{"compound": "orthorhombic SrHf2N3", "space_group": "Immm", "method": "HSE", "average DOS within approximately ±0.4 eV of the Fermi level [states/eV per atom]": 0.217}